Computed values

According to DFT (PBE), Co2Pt3PdNi2 (space group Pmm2, No. 25) has an a-axis lattice constant of 3.745 angstrom, a lattice parameter b of 3.820 angstrom, a unit cell dimension c of 7.503 angstrom, a density ρ of 14.34 g/cm³, an average nearest-neighbor distance of 2.606 angstrom and a distance from palladium to the closest atom in its first coordination shell of 2.630 angstrom.
At the MACE-MPA-0+D3(BJ) (machine-learned potential) level, Al2TeSe (space group P3m1) shows a Hill shear modulus of 15.36 GPa, an aggregate Young's modulus Y (VRH) of 38.66 GPa, a single-crystal elastic constant C11 of 67.47 GPa, a single-crystal elastic constant C12 of 22.58 GPa, a single-crystal elastic constant C13 of 13.26 GPa and a single-crystal elastic constant C33 of 29.77 GPa.
At the DFT (LDA) level, AlGaO3 (space group Pnma, No. 62) (remark: doubtful: it includes the strain energy of another functional's geometry) shows a formation enthalpy of -2.60 eV/atom.
At the PET-OMat-S (machine-learned potential) level, InB2Sb2As (space group P3m1, No. 156) (external pressure of 6 GPa) shows a volume of 20.2 Å³ per atom.